Simulation summary

Within RPBE//rev-vdW-DF2, the reaction EtCpH* → (EtCp)* + H* on Ni/Si-terminated NiSi(111) precovered with 1.9 (EtCp) per nm² (1.54 nm² cell, EtCpH: 1-ethylcyclopentadiene) is found to have a reverse activation barrier from the separately adsorbed products of 1.35 eV.
the elementary step CH3CH2OH* → CH2CH2OH* + H* on CO-covered Mo(110) with 10.7 preadsorbed CO per nm² (surface cell area 1.12 nm²) was studied in RPBE//rev-vdW-DF2 (remark: the barrier may be too high, as the path starts above the reactants' lowest state), where its reverse activation barrier from the separately adsorbed products equals 0.97 eV, its energy of the transition state relative to the gas-phase reactant equals 2.91 eV and its energy of the transition state less that on the clean surface, both relative to the gas equals 2.13 eV.
the reaction H2O* → OH* + H* on Rh(211) precovered with 1.7 (MeCp) per nm² (1.78 nm² cell) was studied in r2SCAN+rVV10//rev-vdW-DF2 (remark: the same calculation in rev-vdW-DF2 missed its lab check on clean surfaces' barriers; the layer has a lower arrangement that the search missed; counts from the reactant's rearranged layer; the slab's lower magnetic state isn't used), where its reverse activation barrier from the separately adsorbed products equals 1.44 eV.
Within RPBE//rev-vdW-DF2, the surface step Al(CH3)3(ads) → Al(CH3)2(ads) + CH3(ads) on Al/Sc-terminated Al3Sc(111) with a preadsorbed CH3 coverage of 8.6 nm⁻² (surface cell area 1.16 nm²) (remark: the barrier may be too high, as the path starts above the reactants' lowest state) is found to have a reverse activation barrier from the separately adsorbed products of 0.85 eV and an energy of the transition state relative to the gas-phase reactant of 3.02 eV.
Within rev-vdW-DF2, the reaction Si2H6* → 2 SiH3* on Ru/Si-terminated CsCl-type RuSi(110) precovered with 3.1 PF3 per nm² (surface cell area 0.97 nm²) (remark: this method missed its lab check on clean surfaces' barriers; the barrier may be too low, as DFT didn't follow the whole path) is found to have a reverse activation barrier from the separately adsorbed products of 1.27 eV, an energy of the transition state relative to the gas-phase reactant of -1.24 eV and an energy of the transition state less that on the clean surface, both relative to the gas of 0.65 eV.
Within RPBE//rev-vdW-DF2, the dissociation of adsorbed MoCl5 into adsorbed MoCl4 and Cl on Mo-covered, Si-terminated tetragonal MoSi2(112) (19.4 Mo nm⁻²) (surface cell area 1.24 nm²) (remark: an adsorbed state may be short-lived; it may split as it lands; the surface itself rearranges; the layer rearranges into a lower form than its reference; the saddle has no imaginary mode on a rigid slab; further bonds break past the saddle) is found to have a reverse activation barrier from the separately adsorbed products of 2.23 eV.
Within optB88-vdW//rev-vdW-DF2, SiH2I2* → SiHI2* + H* on the Ni-terminated (100) surface of δ-Ni2Si (b < a < c setting) with 2.9 PF3/nm² preadsorbed (surface cell area 1.05 nm²) (remark: the same calculation in rev-vdW-DF2 missed its lab check on clean surfaces' barriers; the layer rearranges into a higher form than its reference, and a lower one may exist) is found to have a reverse activation barrier from the separately adsorbed products of 0.34 eV, an energy of the transition state relative to the gas-phase reactant of -2.13 eV and an energy of the transition state less that on the clean surface, both relative to the gas of 0.15 eV.
Within optB88-vdW//rev-vdW-DF2, the breakdown of surface-bound CH3 to adsorbed CH2 and one H adatom on iridium (211) precovered with 8.2 × 10¹⁴ CH3/cm² (surface cell area 1.09 nm²) (remark: the same calculation in rev-vdW-DF2 missed its lab check on clean surfaces' barriers; the layer rearranges into a higher form than its reference, and a lower one may exist; the barrier may be too high, as the path starts above the reactants' lowest state) is found to have a reverse activation barrier from the separately adsorbed products of 0.60 eV.
Within r2SCAN+rVV10//rev-vdW-DF2, the decomposition of surface-bound SiH3Cl to surface-bound SiH2Cl and H on Si-terminated PtSi(011) (b < a < c) bearing an F precoverage of 5.1 per nm² (surface cell area 1.58 nm²) (remark: the same calculation in rev-vdW-DF2 missed its lab check on clean surfaces' barriers; the surface itself rearranges; the layer rearranges into a higher form than its reference, and a lower one may exist; the products may have a lower form, or attract; the top lies below the separated reactants or products) is found to have a reverse activation barrier from the separately adsorbed products of -0.30 eV.
Within optB88-vdW//rev-vdW-DF2, TaF5* dissociation to TaF4* + F* over Si-precovered, Si-terminated TaSi2(10-12) (15.7 adatoms/nm²) (surface cell area 1.53 nm²) (remark: the same calculation in rev-vdW-DF2 missed its lab check on clean surfaces' barriers; the surface itself rearranges; the layer rearranges into a lower form than its reference; the layer has a lower arrangement that the search missed; the layer is metastable; the top lies below the separated reactants or products) is found to have a reverse activation barrier from the separately adsorbed products of -0.02 eV.
Within optB88-vdW//rev-vdW-DF2, HCOOH* dissociation to COOH* and H* on the Ru(10-15) surface with 1.8 preadsorbed EtCp ligands per nm² (surface cell area 1.69 nm²) (remark: the same calculation in rev-vdW-DF2 missed its lab check on clean surfaces' barriers; the saddle is mainly another motion than the bond's breaking) is found to have a reverse activation barrier from the separately adsorbed products of 0.75 eV.
Within RPBE//rev-vdW-DF2, Si3H8* dissociation to SiH3SiHSiH3* and H* on the Co/Si-terminated CoSi(100) surface at a preadsorbed CH2CHCH2 coverage of 3.4 nm⁻² (surface cell area 1.17 nm²) (remark: the layer rearranges into a higher form than its reference, and a lower one may exist) is found to have a reverse activation barrier from the separately adsorbed products of 0.22 eV and an energy of the transition state relative to the gas-phase reactant of 0.79 eV.